First-principles data

4-atom Ni cluster on β-Si$_3$N$_4$(10$\bar{1}$0) with 4.5 NH$_2$ and 4.5 NH per nm², lowest form found, unreacted with the surface; DFT-PBEsol (remark: the same calculation in r2SCAN+rVV10 missed its lab check; an atom lies within the surface; rests on an intact structure that is metastable against reacting with the surface); energy to split into supported clusters of 2 and 2 atoms: 2.30 eV